Calculations on rhombohedral Mn3CrS6 (space group R-3) with DFT (r2SCAN) yield a formation energy of -0.89 eV per atom. With DFT (r2SCAN), we obtain for tetragonal Na2HI (space group P4/nmm) a formation energy of -0.87 eV per atom. With r2SCAN+rVV10, we obtain for rhombohedral K2CdSnBr6 (space group R3) a formation energy of -1.33 eV per atom. Calculations on Cu3Au-type HfRh3 with DFT (r2SCAN) yield a formation energy of -0.78 eV per atom. Calculations on rhombohedral MgPd4Ga3 (space group R3) with DFT (r2SCAN) yield a formation energy of -0.67 eV per atom. Calculations on Ba4Ag3Au (space group Pm) with DFT (r2SCAN) yield a formation energy of -0.40 eV per atom. With r2SCAN+U+rVV10, we obtain for triclinic CsCuCoBr5 (space group P-1) a formation energy of -0.91 eV per atom. With DFT (r2SCAN), we obtain for tetragonal Cu2Au5Zn (space group I4/mmm) a formation energy of -0.07 eV per atom. With DFT (r2SCAN), we obtain for trigonal Na2PbF6 (space group P-31m) a formation energy of -2.57 eV per atom. Calculations on BaNi4Ga2 (space group P42/mnm) with DFT (r2SCAN) yield a formation energy of -0.13 eV per atom. Calculations on Hf4PtAg (space group P4/mmm) with DFT (r2SCAN) yield a formation energy of -0.45 eV per atom. Calculations on monoclinic Sc6Te3Se2S (space group C2/m) with DFT (r2SCAN) yield a formation energy of -1.62 eV per atom. Calculations on GdCrBr6 (space group C2) with r2SCAN+U+rVV10 yield a formation energy of -1.52 eV per atom. Calculations on trigonal Er2O2(CN2) (space group P-3m1) with DFT (r2SCAN) yield a formation energy of -2.46 eV per atom. With DFT (r2SCAN), we obtain for orthorhombic MgRhSi3 (space group Imm2) a formation energy of -0.33 eV per atom. Calculations on tetragonal YFeCoP2 (space group I-4m2) with DFT (r2SCAN) yield a formation energy of -0.94 eV per atom. With DFT (r2SCAN), we obtain for orthorhombic La5NiAg2 (space group Pbam) a formation energy of -0.19 eV per atom. Calculations on monoclinic La4N2S3 (space group C2/m) with r2SCAN+rVV10 yield a formation energy of -2.22 eV per atom. Calculations on monoclinic Sc2Zr4Ge3C3 (space group C2/c) with DFT (r2SCAN) yield a formation energy of -0.87 eV per atom. With r2SCAN+rVV10, we obtain for tetragonal Y2MgSb4 (space group P-4m2) a formation energy of -0.85 eV per atom. Calculations on monoclinic Cu3SnP7 (space group P21/m) with DFT (r2SCAN) yield a formation energy of -0.15 eV per atom. With DFT (r2SCAN), we obtain for CuZn6Ga (space group P4/mmm) a formation energy of 0.03 eV per atom. Calculations on Zr2V4Co3N3 (space group C2/c) with DFT (r2SCAN) yield a formation energy of -0.88 eV per atom. With r2SCAN+U, we obtain for MgMnSbO6 (space group P-31c) a formation energy of -1.85 eV per atom.